DFT results

formula	symmetry	system	functional	remark	result
ordered Sc₀.₃₇₅Ga₀.₁₂₅Al₀.₅N	Cm	V_N⁰ (site 2 of 8), 32-atom cell	DD-r²SCANH	-	calculated HOMO-LUMO energy gap ΔEHL 0.000 eV
V2GaC	P63/mmc	Al substituting for Ga, 1 in 8	GAM	-	substitution energy 0.3 eV
Ti₂ZnAl	P4/mmm	Cᵢ⁰, 32-atom cell, from the pure elements	HSE	doubtful: it includes the strain energy of another functional's geometry	E_f -1.0 eV
LaAgZn₂	Pnma	(001) face, 5.1 Å film	r²SCAN	-	avg. NN distance rNN 2.739 angstrom; extent of the slab's atomic coordinates along the surface normal 3.325 angstrom; shortest nearest-neighbor distance 2.597 angstrom
Be₂SiCN₄	I4̄	-	HSE	-	conduction-band effective mass 0.37 m₀
ordered Cd₀.₅Hg₀.₅S	Fdd2	-	r²SCAN	-	cell volume per atom 26 Å³/atom
ScPd₇As₂	I4/mmm	(100) face, 4.0 Å film	HSE	-	N(E) within ~0.2 eV of EF 0.320 states/eV per atom
ordered Ga₀.₂₅Al₀.₇₅Sb₀.₂₅P₀.₂₅As₀.₅	Amm2	-	r²SCAN	-	hole effective mass mh* harmonically averaged over directions 0.201 m₀; isotropic shear modulus μ (Hill approximation) 43.23 GPa; Hill-averaged Young's modulus 108.0 GPa; GaAl₃P₂As₂–GaAl₃Sb₂As₂ mixing energy (Amm2 endmembers as reference) 13.00 meV atom⁻¹; Poisson's ratio (Hill) 0.250; empirical Vickers hardness estimate 6.527 GPa
Ru5Ir	P-62m	neutral Ru-on-Ir antisite, 36-atom cell, Ir-rich	SCAN+rVV10	doubtful: it includes the strain energy of another functional's geometry	E_f 0.4 eV
Sc3InN4	Pmmn	(001) surface, 12.7 Å film	r²SCAN+D3(BJ)-ATM+SOC	-	electron affinity (EA) 4.3 eV
ZrTe₂ (zirconium(IV) telluride)	P6₃mc	nanosheet, 2 layers	r²SCAN+rVV10	-	N(E) within ~0.2 eV of EF 0.251 states/eV per atom
HfS₃ (hafnium trisulphide)	P2₁/m	Ge_S (site 3 of 3), 1 in 24	rVV10	doubtful: the moment doesn't fit the electron count, so bands are partly filled on this k-mesh	total spin moment ms of the cell 1.556 μ_B; largest atomic spin magnetic moment 0.407 μ_B
LaBrI2	-	sheet	HSE	-	ionisation energy 6.9 eV
CoO₂ (cobalt(IV) oxide)	-	Ru_Co in a sheet, 1 in 12	GGA-PBEsol	doubtful	N(E) within ~0.4 eV of EF 0.774 states/eV per atom; spin polarization near the Fermi level -48.67 %; total spin moment ms of the cell 6.944 μ_B; largest atomic spin magnetic moment 1.201 μ_B
Cs₂AgAuCl₂F₄	Fmmm	-	GGA-PBEsol	doubtful: the gap is so narrow that the bands may be inverted	conduction-band effective mass 0.18 m₀
kesterite-type Ag₂ZnGeSe₄	-	Ga_Ge, 1 in 5	MACE-MPA-0 (machine-learned potential)	-	substitution energy -0.7 eV
SrAg₂BiF₈	P1̄	V_F⁰ (next to 1 Ag), 36-atom cell	r²SCAN	-	average outward breathing displacement of the defect's nearest neighbours 0.097 angstrom; largest host-atom relaxation distance 0.544 angstrom
ZrTa₂NbN₄	P6̄m2	-	SevenNet-l3i5 (machine-learned potential)	-	bulk modulus K 333 GPa
ordered Cd₀.₂Hg₀.₈Se₀.₆Te₀.₄	Imm2	(100) face, 8.9 Å film	vdW-DF3-opt2	doubtful: it includes the strain energy of another functional's geometry	E_surf 0.3 J m-2
Rb3BAs2	C2/c	(110) surface, 13.0 Å film	r²SCAN	-	E_surf 0.2 J m-2
Pb₃S₂Te	C2/c	In_Pb (site 1 of 2), 1 in 18	r²SCAN	doubtful	lattice constant b 13.28 angstrom
NbIrIn	P-62m	(10-10) surface, 20.0 Å film	DFT-LDA	-	calculated energy band gap 0.0 eV
ordered Sc₀.₆Ga₀.₄N	Immm	(010) face, 6.7 Å film	HSE	-	calculated smallest direct gap 1.984 eV
ordered ScPt₅Sb₀.₅As₀.₅	I4/mmm	-	r²SCAN	-	D_calc 15.81 g/cc; avg. NN distance rNN 2.653 angstrom; unit-cell edge length a 5.693 angstrom; cell parameter along the c axis 14.51 angstrom; mean separation ⟨d⟩ between antimony and its 8 closest neighbors 2.639 angstrom; mean separation ⟨d⟩ between arsenic and its 8 closest neighbors 2.584 angstrom
BaAgSi	P213	La substituting for Ba, 1 in 8	OFR2	-	N(E) within ~0.4 eV of EF 0.489 states/eV per atom
Co₂Pt₂Ni₇	C2/m	-	EAM (force field)	-	lowest Γ-point phonon frequency excluding acoustic modes (imaginary reported as negative) 76.37 cm⁻¹
Ca2Rh4NiB4	Fmmm	Hf substituting for Ca, 1 in 8	r²SCAN	-	unit-cell edge length a 5.463 angstrom; lattice constant b 9.227 angstrom; cell parameter along the c axis 11.22 angstrom; average distance from the dopant site to its 19 nearest neighbors 2.992 angstrom; relative change in mean atomic volume -1.365 %
LiZnCl₃	-	V_Cl⁰ (4-fold site) in a sheet, 40-atom cell, from the pure elements	GGA-PBEsol	-	E_f 3.8 eV
MgPSe₃	R3̄	nanosheet, 3 layers	rVV10	-	electron affinity (EA) 4.2 eV
HfTaGe	I4/mmm	(100) face, 7.7 Å film	WC	-	N(E) within ~0.2 eV of EF 1.006 states/eV per atom
ordered Sr₀.₅Ca₀.₅AuGa	P3̄m1	(112̄0) face, 4.6 Å film	HISS	-	vacuum work function 3.4 eV
Mo2RuTe4	P-1	(010) surface, 13.9 Å film	DFT-LDA	-	calculated smallest direct gap 0.362 eV